First-principles data

shorted metal-ferroelectric-metal structure of Pca2_1 ZrO$_2$(111) with Ru(0001) as top and bottom electrodes, 6 cation planes thick, hcp Ru strained to fit the film, abrupt single-domain model, polarization counted from cubic fluorite, with 1/2 O removed and 1/2 N added for each outermost cation at its top interface by PBEsol with a finer k-mesh on r2SCAN+rVV10 geometries (remark: not checked against measurements) -> up-polarity energy with respect to down polarity -0.25 J/m²
short-circuited TiN(111)/Al$_{0.67}$Sc$_{0.33}$N(0001)/TiN(111) capacitor with a wurtzite film and Ti-terminated electrodes, 8 cation planes thick, ordered alloy with zigzag chains of the rarer cation, rock-salt TiN strained to fit the film, single domain, with Ga in place of all the outermost cations at its top interface by PBEsol on r2SCAN+rVV10 geometries (remark: not checked against measurements; the electrode is strained by up to 5.6%; an interface reacted) -> up-polarity energy with respect to down polarity -1.46 J/m²